Calculations on layered hexagonal (held flat) AlN with Sr on 8.33% of the cation sites and Si on 8.33% of the cation sites (stress-free, one quasi-random Al40Sr4Si4N48 cell) with r2SCAN+rVV10 yield a Bader charge of Al (average) of 2.51 e, a Bader charge of Sr (average) of 1.36 e, a Bader charge of Si (average) of 3.12 e and a Bader charge of N (average) of -2.46 e.